r2SCAN+rVV10 run on a-SiYON (28.1 at.% Si, 8.4 at.% Y, 52.7 at.% O and 10.8 at.% N) (remark: a learned potential made the glass) finished: electronic dielectric constant = 2.91, static dielectric constant = 8.15
r2SCAN+rVV10 run on a-BAlMgSiON (23.5 at.% B, 12.2 at.% Al, 5.7 at.% Mg, 2.2 at.% Si, 42.4 at.% O and 14.1 at.% N) (remark: a learned potential made the glass) finished: electronic dielectric constant = 2.78, static dielectric constant = 7.08